Computed values

r²SCAN+U run on fresnoite-type Tl₂V₃O₈ finished: modulus of elasticity in shear = 17 GPa, elastic modulus = 46 GPa
r2SCAN run on Li2Cr2O7 in C2/c finished: modulus of elasticity in shear = 21 GPa, elastic modulus = 52 GPa
AMSET without the carriers' screening of phonons (r²SCAN's bands fitted to HSE06's, with spin-orbit coupling) run on stannite Cu₂HgGeS₄ finished: electron mobility at 600 K (AMSET) = 148 cm²/(V s), maximum n-type power factor at 600 K (AMSET) = 5.8 μW/(cm K²), Seebeck coefficient calculated with AMSET at 600 K and an electron concentration of 10¹⁹ cm⁻³ = -173 uV/K, maximum figure of merit zT under electron doping at 600 K using an assumed lattice thermal conductivity = 0.28, electron drift mobility along the second-best axis at T = 600 K from AMSET = 148 cm²/(V s), intrinsic electron–polar-phonon scattering rate at 600 K = 60.3 per ps
G0W0 with the Bethe-Salpeter equation (from r²SCAN) run on LiBS₃ in Pnma finished: energy of the lowest-lying direct excitonic state at the G₀W₀+BSE level = 2.71 eV, computed excitonic binding energy entering the optical bandgap = 0.47 eV
r2SCAN run on In2TeSe in P-6m2 finished: computed E_gap = 0.46 eV
r2SCAN run on Cu2AlS3 in Cc finished: magnetic moment = 0.00 μB per atom
Boltzmann equation in r²SCAN+U run on Ni₂Mn₃O₈ in C2/m (remark: without scattering by spins) finished: lattice thermal conductivity anisotropy κ_max/κ_min at 300 K (r2SCAN+U, BTE) = 1.98, r2SCAN+U BTE phonon thermal conductivity κ_ph in the direction of poorest heat conduction at 300 K = 17.15 W/m·K, κ_l,avg at T = 300 K from r²SCAN+U = 27.8 W/m·K
anisotropic Eliashberg theory in r²SCAN run on Er2CuGa in P4/mmm finished: anisotropic Eliashberg T_c (r2SCAN) = 0.7 K
HSE06 run on rock-salt magnesium selenide in Fm3̄m finished: computed minimum direct energy gap = 3.54 eV, calculated density = 4.20 g cm⁻³, formation energy ΔE_cp relative to the most competing phases = 16 meV atom⁻¹; vs experimental value: density = 4.2 g/cm³ (rock salt); MgSe (zinc blende, F-43m): band gap = 4.05 eV (300 K)
r2SCAN run on La2MgGeO6 in P21/c, temperature: 300 finished: κ_L,c(300 K) from DFT (r2SCAN) + phonon BTE = 2.85 W/m·K
r²SCANh run on SrW2O6 in C2/m finished: E_form = -2.54 eV/atom
r2SCAN run on Mg₆InGa₃ in P2₁/m finished: E_form = -0.11 eV/atom
r2SCAN run on ScZn₁₂(1 0 1) surface in I4/mmm finished: surface energy σ = 1.06 J m⁻²
r²SCAN+rVV10 run on Ba₁₂Pt₅Ag in C2/m finished: B_0 = 15 GPa
r²SCAN, harmonic run on AgHg2GaS4 in I-42m finished: r2SCAN wavenumber of the lowest Γ-point optical phonon (negative when imaginary) = 24 cm-1, highest zone-centre mode frequency from r²SCAN, neglecting LO–TO splitting = 332 cm-1, lowest cell-doubling phonon frequency (r2SCAN, negative if imaginary) = 15 cm-1, r2SCAN imaginary soft-mode frequency (most negative value, 0 if none) = 0 cm-1, highest lattice vibrational frequency from the r2SCAN meta-GGA = 350 cm-1, phonon DOS centroid (r2SCAN) = 169 cm-1
HSE06 run on defect chalcopyrite ZnGa2Te4 in I-4, temperature: 300 finished: HSE06 lattice thermal conductivity κ_lat in the c direction at 300 K from the phonon Boltzmann equation = 6.00 W/m·K
perturbation theory (r²SCAN) run on C in Immm finished: AMSET input high-frequency relative permittivity = 5.3
r²SCANh run on CuZn₂AlS₄ in I4̄2m finished: computed minimum direct energy gap = 2.96 eV, calculated density = 3.82 g cm⁻³, formation energy ΔE_cp relative to the most competing phases = 1 meV atom⁻¹
r²SCAN, with independent particles run on rhodium ditelluride in Pa3̄ finished: film extinction coefficient at 193 nm = 1.34, n_film(193 nm) = 1.76
phonons at Γ and the response to a field (r²SCAN+rVV10) run on KInBr4 in Pnna finished: static permittivity entered in the AMSET transport calculation = 5.5, effective polar-optical-phonon (POP) energy = 14 meV
phonons alone in r²SCAN, at 300 K run on ThIr₂Si₂ in P4/nmm finished: r2SCAN electron mean free path at 300 K = 3.6 nm
r2SCAN run on spinel manganese thiochromite in Fd3̄m, temperature: 300 (remark: without scattering by spins) finished: highest principal lattice thermal conductivity (LTC) at 300 K from an r2SCAN phonon BTE calculation = 18.24 W/m·K, r2SCAN-BTE orientationally averaged lattice thermal conductivity at 300 K in the isotopically pure limit = 18.40 W/m·K, phononic thermal conductivity κ_ph parallel to the crystallographic a axis at 300 K from the BTE at the r2SCAN level = 18.24 W/m·K, lattice thermal conductivity along the b axis at 300 K (BTE, r2SCAN) = 18.24 W/m·K, κ_L,c(300 K) from DFT (r2SCAN) + phonon BTE = 18.24 W/m·K
r2SCAN run on Ge₂Te₃ in C2 finished: magnetic moment = 0.00 μB per atom
DD-r²SCANH with spin-orbit coupling run on Mg₂TeS in I4̄2d finished: difference between the lowest direct and fundamental band gaps (E_dir − E_g) in DD-r2SCANH = 0.00 eV
r2SCAN run on Hf₃C₂O in Immm finished: modulus of elasticity in shear = 170 GPa, elastic modulus = 411 GPa
r2SCAN run on TlYTe₂ in R3̄m, temperature: 900, carriers: electrons, doping: 19 finished: electron drift mobility along the second-best axis at T = 900 K from AMSET = 7 cm²/(V s), polar optical phonon (POP) fraction of intrinsic electron scattering at 900 K = 97 %, intrinsic electron–polar-phonon scattering rate at 900 K = 456.6 per ps, AMSET-calculated mobility at 900 K for an electron concentration of 10¹⁹ cm⁻³ = 5 cm²/(V s), AMSET n-type conductivity at 900 K for n = 10¹⁹ cm⁻³ = 8 S/cm, AMSET power factor at 900 K and optimal electron doping along the most favourable axis = 23.2 μW/(cm K²)
G0W0 with spin-orbit coupling run on Zn₂GeSe₄ in I4̄2m finished: computed E_gap = 2.75 eV
Meep, on r²SCAN with the gap of HSE06 run on MnZr₄(PO₄)₆ in R3̄ finished: wire-grid PER at 248 nm = 0.0 dB, 248 nm transmittance as a wire-grid polarizer = 99 %
Boltzmann equation in r²SCAN+rVV10 run on K₂PtS₂ in Immm, temperature: 300 finished: directionally averaged lattice thermal conductivity κ_L at 300 K from the r2SCAN phonon BTE = 4.32 W/m·K, r2SCAN BTE phonon thermal conductivity κ_ph in the direction of poorest heat conduction at 300 K = 2.12 W/m·K, max-to-min anisotropy ratio of the phonon thermal conductivity at 300 K from r²SCAN BTE calculations = 4.08, average relative linewidth ⟨Γ/ω⟩ at 300 K from the r2SCAN phonon Boltzmann equation = 1.90 %, ratio of coherence conductivity κ_c to total lattice thermal conductivity κ_L at 300 K (BTE with the r2SCAN functional) = 2.22 %
r2SCAN run on Ca₆ZrS₈ in Fm3̄m finished: cell volume per atom = 24.1 Å³ per atom
r²SCAN+rVV10 run on MgIn₂GeN₄ in I4̄2m finished: phononic thermal conductivity κ_ph parallel to the crystallographic a axis at 300 K from the BTE at the r2SCAN level = 65.85 W/m·K, lattice thermal conductivity along the b axis at 300 K (BTE, r2SCAN) = 65.85 W/m·K, κ_L,c(300 K) from DFT (r2SCAN) + phonon BTE = 60.10 W/m·K, MFP below which phonons contribute 50% of κ_lat at 300 K (r²SCAN, BTE) = 277.3 nm, r2SCAN-BTE orientationally averaged lattice thermal conductivity at 300 K in the isotopically pure limit = 66.55 W/m·K, Γ_4ph/Γ_total of heat-carrying phonons (r2SCAN+vdW, 300 K) = 4.08 %
r2SCAN run on Ce₂Fe₁₂P₇ in P6̄ finished: B_0 = 143 GPa